| Compound | Symmetry | System | Theory | Remark | Result |
|---|---|---|---|---|---|
| orthorhombic Sr3SiO | Imma | - | DFT (PBEsol) | - | formation energy from the elements -1.38 eV/atom |
| orthorhombic LiAl2TaO6 | Pnnm | - | DFT (PBEsol) | - | formation energy from the elements -2.81 eV/atom |
| Li3YSc2S3Te3 | P31m | +0.8% biaxial strain in the (10-10) plane | HSE06 hybrid DFT | without LO-TO splitting | highest optical phonon frequency at Γ 370 cm⁻¹ |
| trigonal Hf2Ru3Sn | P-3m1 | - | r2SCAN meta-GGA | doubtful | me* 0.33 m_e |